Computed values

Crystal, System, Theory, Remark, "Surface binding energy of the solute relative to a substitutional site in bulk Cu, negative for binding, for the site inherited from the cleaved boundary [eV]"
Nb at the Σ11 (113)[1-10] symmetric tilt grain boundary in fcc Cu, one solute atom per 0.85 nm², r²SCAN, not checked against measurements, 0.52